According to DD-PBE0 on HSE06 geometries, the F_i-Pt_Si complex in Si (charge 0, spin 1/2, about Cs symmetry, nucleus: Pt with 4 Si at 2.25 to 2.35 Å, part of the defect and with the most spin) (remark: transition-metal guests' couplings missed their lab check; sensitive to the k-mesh; much of the isotropic part may be the PAW potential's error; the orbital term is left out, and may be large) has an isotropic ¹⁹⁵Pt hyperfine coupling constant A_iso of -313 MHz.